{"compound": "Al5GaAs6", "space_group": "P31m, #157", "method": "r²SCAN", "elastic constant C33 [GPa]": 161.4, "elastic constant C44 [GPa]": 36.21, "Poisson's ratio (Hill average)": 0.255, "Vickers hardness (empirical estimate) [GPa]": 6.671, "longitudinal speed of sound in a polycrystal [km/s]": 5.822, "transverse speed of sound in a polycrystal [km/s]": 3.341}
{"compound": "Cs3ClBr2", "space_group": "P-6m2, #187", "method": "LDA", "elastic constant C33 [GPa]": 33.29, "elastic constant C44 [GPa]": 12.37, "Poisson's ratio (Hill average)": 0.356, "longitudinal speed of sound in a polycrystal [km/s]": 2.532, "transverse speed of sound in a polycrystal [km/s]": 1.197, "elastic Debye temperature [K]": 116.2}
{"compound": "ordered Ga0.5Al0.5P", "space_group": "P-4m2, #115", "method": "r²SCAN", "elastic constant C33 [GPa]": 139.5, "elastic constant C44 [GPa]": 69.22}
{"compound": "InAlO3", "space_group": "R32, #155", "method": "GGA-PBEsol", "elastic constant C33 [GPa]": 275.2, "elastic constant C44 [GPa]": 82.36, "Poisson's ratio (Hill average)": 0.302, "longitudinal speed of sound in a polycrystal [km/s]": 7.304, "transverse speed of sound in a polycrystal [km/s]": 3.893, "elastic Debye temperature [K]": 586.7}
{"compound": "Al3PAsSb", "space_group": "P3m1, #156", "system": "lattice parameters set to Ga3PAsSb values", "method": "GGA-PBEsol", "elastic constant C33 [GPa]": 139.8, "elastic constant C44 [GPa]": 31.33, "Poisson's ratio (Hill average)": 0.285, "longitudinal speed of sound in a polycrystal [km/s]": 5.791, "transverse speed of sound in a polycrystal [km/s]": 3.178, "elastic Debye temperature [K]": 367.2}
{"compound": "LaZn3Si2", "space_group": "P6/mmm", "method": "GGA-PBE", "elastic constant C33 [GPa]": 151.0, "elastic constant C44 [GPa]": 33.21, "Poisson's ratio (Hill average)": 0.290, "longitudinal speed of sound in a polycrystal [km/s]": 4.644, "transverse speed of sound in a polycrystal [km/s]": 2.525, "elastic Debye temperature [K]": 316.4}
{"compound": "CdCl2 (cadmium dichloride)", "space_group": "R-3m, #166", "method": "r²SCAN+D3(BJ)-ATM", "elastic constant C33 [GPa]": 20.67, "elastic constant C44 [GPa]": 6.05, "Poisson's ratio (Hill average)": 0.286}
{"compound": "FeB3N4", "space_group": "P-6m2, #187", "method": "GFN1-xTB (tight binding)", "elastic constant C33 [GPa]": 18.66, "elastic constant C44 [GPa]": 0.87}
{"compound": "wurtzite indium monophosphide", "space_group": "P63mc, #186", "measured": "InP (F-43m): Poisson's ratio = 0.36, longitudinal speed of sound = 5.16 km/s, transverse speed of sound = 3.1 km/s; InP (zincblende, F-43m): Knoop hardness = 535 kgf/mm² (300 K)", "method": "GGA-PBE", "elastic constant C33 [GPa]": 121.8, "elastic constant C44 [GPa]": 26.17, "Poisson's ratio (Hill average)": 0.280, "Vickers hardness (empirical estimate) [GPa]": 4.731, "longitudinal speed of sound in a polycrystal [km/s]": 4.715, "transverse speed of sound in a polycrystal [km/s]": 2.608}
{"compound": "Sn2CGe", "space_group": "P-4m2, #115", "method": "PBE+D3(BJ)", "elastic constant C33 [GPa]": 112.7, "elastic constant C44 [GPa]": 51.22, "Poisson's ratio (Hill average)": 0.257, "Vickers hardness (empirical estimate) [GPa]": 6.079, "longitudinal speed of sound in a polycrystal [km/s]": 4.526, "transverse speed of sound in a polycrystal [km/s]": 2.590}
{"compound": "ordered Ta0.8Nb0.2C", "space_group": "P-6m2, #187", "system": "lattice parameters set to Ta4NbN5 values", "method": "r²SCAN", "elastic constant C33 [GPa]": 853.0, "elastic constant C44 [GPa]": 94.72, "Poisson's ratio (Hill average)": 0.318, "longitudinal speed of sound in a polycrystal [km/s]": 6.621, "transverse speed of sound in a polycrystal [km/s]": 3.421, "elastic Debye temperature [K]": 516.0}
{"compound": "2H-elemental silicon", "method": "GGA-PBE", "elastic constant C33 [GPa]": 206.1, "elastic constant C44 [GPa]": 48.97}
{"compound": "wurtzite CdTe", "space_group": "P63mc", "system": "started as Cmc21", "measured": "CdTe (zincblende, F-43m): Poisson's ratio = 0.41, longitudinal speed of sound = 3.4 km/s (300 K), transverse speed of sound = 1.7 km/s (300 K)", "method": "GGA-PBE", "elastic constant C33 [GPa]": 63.50, "elastic constant C44 [GPa]": 11.33, "energy relative to the wurtzite structure [meV/atom]": 0.00, "Poisson's ratio (Hill average)": 0.333, "longitudinal speed of sound in a polycrystal [km/s]": 3.105, "transverse speed of sound in a polycrystal [km/s]": 1.554}
{"compound": "In2BAs3", "space_group": "P3m1", "method": "GGA-PBE", "elastic constant C33 [GPa]": 141.1, "elastic constant C44 [GPa]": 26.79, "Poisson's ratio (Hill average)": 0.315, "Vickers hardness (empirical estimate) [GPa]": 3.691, "longitudinal speed of sound in a polycrystal [km/s]": 4.129, "transverse speed of sound in a polycrystal [km/s]": 2.148}
{"compound": "ordered MgS0.5Se0.5", "space_group": "P3m1, #156", "method": "GGA-PBEsol", "elastic constant C33 [GPa]": 82.43, "elastic constant C44 [GPa]": 13.99}
{"compound": "wurtzite aluminium nitride", "measured": "C33 = 389 GPa (wurtzite, 298 K), C44 = 125 GPa (wurtzite, 298 K), Poisson's ratio = 0.24 (ceramic, 298 K, hot-pressed), Knoop hardness = 1230 kgf/mm² (hexagonal, load 1 kgf), longitudinal speed of sound = 10.73 km/s (ceramic, sample density 3.254 g/cm3), transverse speed of sound = 6333 m/s, or 6.333 km/s (wurtzite)", "method": "GGA-PBEsol", "elastic constant C33 [GPa]": 353.2, "elastic constant C44 [GPa]": 111.1, "Poisson's ratio (Hill average)": 0.252, "Vickers hardness (empirical estimate) [GPa]": 17.98, "longitudinal speed of sound in a polycrystal [km/s]": 10.51, "transverse speed of sound in a polycrystal [km/s]": 6.050}
{"compound": "LaAuSb2", "space_group": "P4/nmm, #129", "method": "GGA-PBEsol", "elastic constant C33 [GPa]": 90.45, "elastic constant C44 [GPa]": 34.48, "Poisson's ratio (Hill average)": 0.302, "longitudinal speed of sound in a polycrystal [km/s]": 3.555, "transverse speed of sound in a polycrystal [km/s]": 1.893, "elastic Debye temperature [K]": 214.5}
{"compound": "Ba2TiTaO6", "space_group": "P4/mmm, #123", "method": "GGA-PBEsol", "elastic constant C33 [GPa]": 320.4, "elastic constant C44 [GPa]": 104.4}
{"compound": "Mg3SSe2", "space_group": "I-4m2", "method": "GGA-PBE", "elastic constant C33 [GPa]": 60.53, "elastic constant C44 [GPa]": 25.19, "Poisson's ratio (Hill average)": 0.341, "longitudinal speed of sound in a polycrystal [km/s]": 5.018, "transverse speed of sound in a polycrystal [km/s]": 2.467, "elastic Debye temperature [K]": 280.0}
{"compound": "CsRbClI", "space_group": "P4mm, #99", "method": "optB88-vdW", "elastic constant C33 [GPa]": 16.60, "elastic constant C44 [GPa]": 2.15, "Poisson's ratio (Hill average)": 0.307, "longitudinal speed of sound in a polycrystal [km/s]": 2.335, "transverse speed of sound in a polycrystal [km/s]": 1.233, "elastic Debye temperature [K]": 113.4}
{"compound": "hexagonal diamond Sn", "space_group": "P63/mmc", "method": "GGA-PBEsol", "elastic constant C33 [GPa]": 90.34, "elastic constant C44 [GPa]": 18.80}
{"compound": "AlBAs2", "space_group": "R3m, #160", "method": "optB88-vdW", "elastic constant C33 [GPa]": 213.1, "elastic constant C44 [GPa]": 51.07, "Poisson's ratio (Hill average)": 0.218, "Vickers hardness (empirical estimate) [GPa]": 8.704, "longitudinal speed of sound in a polycrystal [km/s]": 6.250, "transverse speed of sound in a polycrystal [km/s]": 3.754}
{"compound": "HfSSe", "space_group": "P3m1, #156", "method": "PBE+D3(BJ)", "elastic constant C33 [GPa]": 44.76, "elastic constant C44 [GPa]": 12.99}
{"compound": "BN (boron nitride)", "space_group": "P-6m2, #187", "method": "LDA", "elastic constant C33 [GPa]": 30.07, "elastic constant C44 [GPa]": 5.81}